First-principles data

Task: estimate the r2SCAN+rVV10 result for CaIn₂Sb [I4̄m2, tetragonal].
Answer: ħω_p 4.59 eV, Fermi velocity vF (rms) 7.47 ×10⁵ m/s, ρ0 × λ 18.3 ×10⁻¹⁶ Ω m², minimum unscreened plasma frequency 4.30 eV, largest principal plasma frequency 5.10 eV and ρ × λ (best axis) 15.4 ×10⁻¹⁶ Ω m²

Q: What does r2SCAN+rVV10 shifted to the HSE06 gap give for C6H14F4N2O2Zr [P-1]?
A: The long-wavelength refractive index is 1.60, the ε∞ is 2.54, the 589 nm refractive index is 1.61, the zero-frequency electronic birefringence Δn(0) is 0.069, the birefringence at a wavelength of 589 nm is 0.078 and the νd is 50.

Q: What does DFT-r2SCAN give for YAg₂InS₄ [Imma, orthorhombic]?
A: The V/N is 20.8 A^3/atom.

Q: What does r2SCAN+U give for BaYCuFeO₅ [P4mm, tetragonal]?
A: The mean Ba Bader volume is 22.2 Å³, the mean Y Bader volume is 11.9 Å³, the mean Cu Bader volume is 9.9 Å³, the mean Fe Bader volume is 8.5 Å³ and the mean O Bader volume is 12.7 Å³.

Task: estimate the DFT-r2SCAN result for Ca₂PdP₃ [Fmmm, orthorhombic].
Answer: interband ε2 at 0.5 eV 6.4, interband ε2 at 0.75 eV 5.2, interband ε2 at 1 eV 15, interband ε2 at 1.25 eV 9.9, interband ε2 at 1.5 eV 8.8 and interband ε2 at 2 eV 10

Task: estimate the DFT-r2SCAN result for Ti2Mn3Sb2 [R3m].
Answer: electronic density of states at the Fermi level N(EF) 0.56 per eV per atom

Task: estimate the DFT-r2SCAN result for Sc5GaS4 [I4/m].
Answer: formation energy per atom -1.83 eV per atom

Q: What does DFT-r2SCAN give for Sc₄FeGa₁₂ [Im3̄m, cubic]?
A: The magnetization is 0.068 T and the spin polarization P at the Fermi energy is -38 %.

Task: estimate the r2SCAN+rVV10 result for MnTa₂Te₆ [C2/m, monoclinic].
Answer: Mn 3d contribution to N(EF) in states per eV per Mn atom 0.17, Ta 5d contribution to N(EF) in states per eV per Ta atom 0.86, Te 5s contribution to N(EF) in states per eV per Te atom 0.010 and Te 5p contribution to N(EF) in states per eV per Te atom 0.27

Task: estimate the DFT-r2SCAN result for PuZnPN [R-3m].
Answer: absorption cross section per unit volume of a small sphere in water from 400 to 700 nm 10 μm²/μm³ and absorption cross section per unit volume of a small sphere in water from 700 to 1350 nm 7.3 μm²/μm³

Q: What does DFT-r2SCAN give for CaAg₂GaS₄ [I4̄2m, tetragonal]?
A: The compression modulus is 60 GPa.

Q: What does DFT-r2SCAN give for ZrMnAl [Imma, orthorhombic]?
A: The Zr 4d contribution to N(EF) in states per eV per Zr atom is 0.75, the Mn 3d contribution to N(EF) in states per eV per Mn atom is 0.81 and the Al 3p contribution to N(EF) in states per eV per Al atom is 0.21.